DFT results

formula  symmetry  case  theory  result
CrTaS4  P-6m2  +1.5% biaxial strain in the (0001) plane  rev-vdW-DF2  density of states within about 0.2 eV of the Fermi level 0.481 states/eV per atom; energy relative to the unstrained cell 5.824 meV/atom; mean in-plane stress, positive in tension 3.562 GPa
MoNbSi4  Cmmm  -  DFT-PBEsol  density of states within about 0.2 eV of the Fermi level 0.291 states/eV per atom
Au2Th  P6/mmm  under 6 GPa pressure  WC  density of states within about 0.2 eV of the Fermi level 0.596 states/eV per atom; mean Fermi velocity 4.993 10⁵ m/s
PtTaS4  P2/m  -  rev-vdW-DF2  density of states within about 0.2 eV of the Fermi level 0.569 states/eV per atom